| compound | space group | system | theory | remark | result |
|---|---|---|---|---|---|
| Mg4PdAu2 | R-3m, no. 166 | (0001)-oriented surface, d_slab = 21.9 Å | r2SCAN | - | work function 3.42 eV |
| LaTaO4 | Cmc21 | Co substituting for Ta, 1 in 4 | r2SCAN+rVV10 | doubtful: it includes the strain energy of another functional's geometry | substitution energy 9.21 eV |
| Sc3RuAg2 | P4/mmm | - | PET-OMAD-S (machine-learned potential) | without LO-TO splitting | highest zone-center phonon 285 cm⁻¹ |
| BiSb3Te6 | Imm2, no. 44 | (010)-oriented surface, d_slab = 12.6 Å | PBEsol | doubtful: the cells may differ in a second way, such as a distortion that only some of them made, so their differences needn't come from the stated change | surface energy 0.12 J/m² |
| Mg3ScZr2 | C2/m, no. 12 | neutral magnesium vacancy (VMg) (next to 8 Mg, 2 Sc and 2 Zr), 36 atoms per supercell, pure elements as reference | PBEsol | - | formation energy 1.42 eV |
| Ni2As | Fm-3m | (111) surface, 12.5 Å film | PBEsol | - | surface energy 1.03 J/m² |
| NbRuRhPt | Pmmm, no. 47 | neutral rhodium vacancy (VRh), supercell of 32 atoms | HSE06 | - | density of states within about 0.4 eV of the Fermi level 0.415 states/eV per atom |
| TiVRhGa | F-43m, no. 216 | (110)-oriented surface, d_slab = 6.5 Å | r2SCAN+D3(BJ)-ATM | - | magnetic moment 0.75 μB per atom |